Within PBEsol on HSE06 geometries, a Ti-for-In substitution next to a N-for-O substitution in bixbyite In2O3 (Ia-3) (charge +3, spin 1/2, on the In site with 6 O at a mean 2.19 Å, about C1 symmetry, nucleus: Ti with 5 O at 1.94 to 2.00 Å and 1 N at 1.97 Å, part of the defect, 1.97 Å from the atom with the most spin) (remark: not checked against measurements) is found to have a CQ(⁴⁷Ti) of 44.6 MHz.

Within HSE06, a Ti-for-Mg substitution next to a Na-for-Mg substitution in rock-salt MgO (charge 0, spin 1/2, about Cs symmetry, nucleus: Ti with 6 O at 1.98 to 2.12 Å, part of the defect and with the most spin) (remark: not checked against measurements) is found to have a CQ(⁴⁷Ti) of 36.9 MHz and a η of 0.18.

Within DD-PBE0 on HSE06 geometries, a vanadium-for-Ti substitution in anatase TiO2 (charge +2, spin 1/2, about C1 symmetry, nucleus: Ti with 6 O at 1.88 to 2.23 Å, 2.23 Å from the atom with the most spin) (remark: not checked against measurements; a lower, rearranged state exists; the sign means little, as η is near 1) is found to have a CQ(⁴⁷Ti) of 23.1 MHz.

Within PBEsol on HSE06 geometries, a Ti-for-Al substitution next to a Ge-for-Al substitution in wurtzite AlN (P63mc) (charge -1, spin 1/2, about Cs symmetry, nucleus: Ti with 4 N at 1.88 to 2.20 Å and 1 Ge at 2.62 Å, part of the defect and with the most spin) (remark: not checked against measurements) is found to have a CQ(⁴⁷Ti) of -27.4 MHz.

An Y-for-Hf substitution next to a Ti-for-Hf substitution in ferroelectric orthorhombic HfO2 (charge 0, spin 1/2, about C1 symmetry, nucleus: Ti with 7 O at 1.88 to 2.29 Å, part of the defect, 2.15 Å from the atom with the most spin) was studied in HSE06 (remark: not checked against measurements; a lower, rearranged state exists; the electron may be partly the host's own; the sign means little, as η is near 1), where its CQ(⁴⁷Ti) equals 32.5 MHz and its η equals 0.98.

Within DD-PBE0 on HSE06 geometries, a Ti-for-Si substitution next to a P-for-C substitution in 4H-SiC (4H polytype, charge 0, spin 1/2, on the quasi-cubic site of C and the quasi-cubic site of Si, about Cs symmetry, nucleus: Ti with 4 C at 1.97 to 2.40 Å, 1 P at 2.36 Å and 1 Si at 2.63 Å, part of the defect and with the most spin) (remark: not checked against measurements; not fully relaxed) is found to have a CQ(⁴⁷Ti) of -20.0 MHz.

Within r²SCAN on HSE06 geometries, a Ti-for-Zr substitution next to a N-for-O substitution in monoclinic ZrO2 (P21/c) (charge +2, spin 1/2, on the O site with 3 Zr at a mean 2.09 Å, about C1 symmetry, nucleus: Ti with 6 O at 1.92 to 2.28 Å and 1 N at 2.02 Å, part of the defect, 2.02 Å from the atom with the most spin) (remark: not checked against measurements) is found to have a CQ(⁴⁷Ti) of -40.1 MHz.

A Ti-for-Ga substitution next to a Ge-for-Ga substitution in β-Ga2O3 (charge +1, spin 1/2, on the Ga site with 4 O at a mean 1.84 Å and the Ga site with 6 O at a mean 2.00 Å, about C1 symmetry, nucleus: Ti with 6 O at 1.96 to 2.13 Å, part of the defect and with the most spin) was studied in PBEsol on HSE06 geometries (remark: not checked against measurements), where its CQ(⁴⁷Ti) equals 18.6 MHz.